| Crystal | System | Theory | Remark | Standard Gibbs energy change at 25 °C [kJ/mol] |
|---|---|---|---|---|
| the aqueous conversion of [Co(C2O4)(OH)(H2O)3]⁻ (octahedral, quartet, ligand bound by 2 carboxyl O) to [Co(C2O4)(OH)(H2O)]⁻ (tetrahedral, quartet, ligand bound by 2 carboxyl O) | balanced by liquid water; ligand, in any protonation state: oxalate | LC-ωPBE-D3(BJ)/SMD//B3LYP-D4 with no outer waters | not checked against measurements | -3.1 |
| aqueous conversion of [Cu(C4H4O6)(H2O)3] (octahedral, doublet, ligand bound by 1 alcohol OH and 2 carboxyl O, protonated at alcohol O and coordinated alcohol O) to [Cu(C4H4O6)(H2O)4] (square pyramidal, doublet, ligand bound by 1 carboxyl O, protonated at alcohol O ×2) | balanced by liquid water; ligand, in any protonation state: L-tartrate | LC-ωPBE-D3(BJ)/SMD//B3LYP-D4 with no outer waters | not checked against measurements | 21.3 |
| aqueous conversion of [As(HPO4)(OH)4]⁻ (trigonal bipyramidal, singlet, ligand bound by 1 phosphoryl O, protonated at phosphoryl O) to [AsO(HPO4)(OH)2]⁻ (tetrahedral, singlet, ligand bound by 1 phosphoryl O, protonated at phosphoryl O) | balanced by liquid water; ligand, in any protonation state: phosphate | ωB97M-V/SMD//B3LYP-D4 with no outer waters | not checked against measurements | -3.7 |
| aqueous conversion of [SrCl(OH)(H2O)5] (distorted pentagonal bipyramidal, singlet) to [SrCl(OH)(H2O)4] (octahedral, singlet) | balancing H2O in the liquid state | ωB97M-V/SMD//B3LYP-D4 with no outer waters | not checked against measurements | -4.8 |
| aqueous conversion of [CeF(H2O)7]³⁺ (square antiprismatic, singlet) to [CeF(H2O)6]³⁺ (pentagonal bipyramidal, singlet) | balancing H2O in the liquid state | r2SCAN-D4/SMD//B3LYP-D4 with no outer waters | not checked against measurements | 19.3 |
| aqueous conversion of [Ti(OH)4(H2O)]⁻ (trigonal bipyramidal, doublet) to [Ti(OH)4]⁻ (tetrahedral, doublet) | balancing H2O in the liquid state | ωB97M-V/SMD//B3LYP-D4 with no outer waters | not checked against measurements | 4.9 |
| aqueous conversion of [Pb(NH3)(OH)(H2O)2]⁺ (distorted seesaw, singlet) to [Pb(NH3)(OH)(H2O)]⁺ (trigonal pyramidal, singlet) | balancing H2O in the liquid state | ωB97M-V/SMD//B3LYP-D4 with no outer waters | not checked against measurements | -1.5 |
| aqueous conversion of [Cu(H3SiO4)(OH)(H2O)3] (square pyramidal, doublet, ligand bound by 1 O, protonated at O ×3) to [Cu(H2SiO4)(H2O)2] (square planar, doublet, ligand bound by 2 O, protonated at O ×2) | balanced by liquid water; ligand, in any protonation state: silicate | LC-ωPBE-D3(BJ)/SMD//B3LYP-D4 with no outer waters | not checked against measurements | 0.0 |
| aqueous conversion of [VF3(OH)(H2O)2] (distorted octahedral, doublet) to [VF3(OH)(H2O)] (trigonal bipyramidal, doublet) | balancing H2O in the liquid state | PBE0-D3(BJ)/SMD//B3LYP-D4 with no outer waters | not checked against measurements | 8.3 |
| aqueous conversion of [TaO(C3H2O4)(OH)2(H2O)]⁻ (distorted octahedral, singlet, ligand bound by 2 carboxyl O) to [TaO(C3H2O4)(OH)2]⁻ (square pyramidal, singlet, ligand bound by 2 carboxyl O) | balanced by liquid water; ligand, in any protonation state: malonate | PBE0-D3(BJ)/SMD//B3LYP-D4 with no outer waters | not checked against measurements | 6.6 |
| aqueous conversion of [Zr(C5H7O2)(OH)3(H2O)] (distorted octahedral, singlet, ligand bound by 2 carbonyl O) to [Zr(C5H7O2)(OH)3] (trigonal bipyramidal, singlet, ligand bound by 2 carbonyl O) | balanced by liquid water; ligand, in any protonation state: acetylacetonate | PBE0-D3(BJ)/SMD//B3LYP-D4 with no outer waters | not checked against measurements | 13.0 |
| the aqueous conversion of [Al(C6H4O2)(H2O)4]⁺ (octahedral, singlet, ligand bound by 2 phenolic O) to [Al(C6H5O2)(OH)(H2O)4]⁺ (octahedral, singlet, ligand bound by 1 phenolic O, protonated at phenolic O) | balanced by liquid water; ligand, in any protonation state: catecholate | LC-ωPBE-D3(BJ)/SMD//B3LYP-D4 with no outer waters | not checked against measurements | 36.2 |
| aqueous conversion of [AgCl3(H2O)]²⁻ (tetrahedral, singlet) to [AgCl3]²⁻ (trigonal planar, singlet) | balancing H2O in the liquid state | ωB97M-V/SMD//B3LYP-D4 with 12 explicit outer waters and a learned potential's vibrations | not checked against measurements; unsure by about 10 kJ/mol | 25.0 |
| aqueous conversion of [In(HCO3)(OH)(H2O)4]⁺ (octahedral, singlet, ligand bound by 1 O, protonated at O) to [In(CO3)(H2O)4]⁺ (octahedral, singlet, ligand bound by 2 O) | balanced by liquid water; ligand, in any protonation state: carbonate | PBE0-D3(BJ)/SMD//B3LYP-D4 with no outer waters | not checked against measurements | 18.3 |
| aqueous conversion of [FeF2(OH)(H2O)3] (distorted octahedral, sextet) to [FeF2(OH)(H2O)2] (trigonal bipyramidal, sextet) | balancing H2O in the liquid state | LC-ωPBE-D3(BJ)/SMD//B3LYP-D4 with no outer waters | not checked against measurements | -6.5 |
| aqueous conversion of [Ba(NO3)(H2O)8]⁺ (distorted capped square antiprismatic, singlet, ligand bound by 1 O) to [Ba(NO3)(H2O)7]⁺ (capped square antiprismatic, singlet, ligand bound by 2 O) | balanced by liquid water; ligand, in any protonation state: nitrate | ωB97M-V/SMD//B3LYP-D4 with no outer waters | not checked against measurements | -20.9 |
| aqueous conversion of [ZrCl(OH)2(H2O)3]⁺ (distorted octahedral, singlet) to [ZrCl(OH)2(H2O)4]⁺ (capped octahedral, singlet) | balancing H2O in the liquid state | PBE0-D3(BJ)/SMD//B3LYP-D4 with no outer waters | not checked against measurements | 26.5 |
| aqueous conversion of [In(CH3N5)(OH)(H2O)4]²⁺ (octahedral, singlet, ligand bound by 1 ring N, protonated at ring N) to [In(CH3N5)(OH)(H2O)5]²⁺ (pentagonal bipyramidal, singlet, ligand bound by 1 ring N, protonated at ring N) | balanced by liquid water; ligand, in any protonation state: 5-aminotetrazolate | r2SCAN-D4/SMD//B3LYP-D4 with no outer waters | not checked against measurements | 20.9 |
| the aqueous conversion of [Al(C6H4O2)2(H2O)2]⁻ (octahedral, singlet, ligand bound by 4 phenolic O) to [Al(C6H4O2)(C6H5O2)(OH)]⁻ (tetrahedral, singlet, ligand bound by 3 phenolic O, protonated at phenolic O) | balanced by liquid water; ligand, in any protonation state: catecholate | ωB97M-V/SMD//B3LYP-D4 with no outer waters | not checked against measurements | 11.7 |
| aqueous conversion of [Cu(HSO4)(H2O)3] (distorted seesaw, singlet, ligand bound by 1 sulfuryl O, protonated at sulfuryl O) to [Cu(HSO4)(H2O)2] (T-shaped, singlet, ligand bound by 1 sulfuryl O, protonated at sulfuryl O) | balanced by liquid water; ligand, in any protonation state: sulfate | ωB97M-V/SMD//B3LYP-D4 with no outer waters | not checked against measurements | -1.6 |
| the aqueous conversion of [Sb(SO4)(OH)(H2O)3] (square pyramidal, singlet, ligand bound by 1 sulfuryl O) to [Sb(HSO4)(OH)2(H2O)] (seesaw, singlet, ligand bound by 1 sulfuryl O, protonated at sulfuryl O) | balanced by liquid water; ligand, in any protonation state: sulfate | ωB97M-V/SMD//B3LYP-D4 with 12 explicit outer waters and a learned potential's vibrations | not checked against measurements; unsure by about 10 kJ/mol | 16.0 |
| aqueous conversion of [B(H3SiO4)(OH)3]⁻ (tetrahedral, singlet, ligand bound by 1 O, protonated at O ×3) to [B(H2SiO4)(OH)2]⁻ (trigonal planar, singlet, ligand bound by 1 O, protonated at O ×2) | balanced by liquid water; ligand, in any protonation state: silicate | PBE0-D3(BJ)/SMD//B3LYP-D4 with no outer waters | not checked against measurements | 1.3 |
| aqueous conversion of [CrCl2(OH)2(H2O)2]⁻ (octahedral, quartet) to [CrCl2(OH)2(H2O)]⁻ (square pyramidal, quartet) | balancing H2O in the liquid state | PBE0-D3(BJ)/SMD//B3LYP-D4 with no outer waters | not checked against measurements | 15.7 |
| aqueous conversion of [Ru(C7H3NO4)(H2O)3]⁺ (distorted octahedral, doublet, ligand bound by 2 carboxyl O and 1 ring N) to [Ru(C7H4NO4)(OH)(H2O)3]⁺ (octahedral, doublet, ligand bound by 1 carboxyl O and 1 ring N, protonated at carboxyl O) | balanced by liquid water; ligand, in any protonation state: dipicolinate | ωB97M-V/SMD//B3LYP-D4 with no outer waters | not checked against measurements | 29.2 |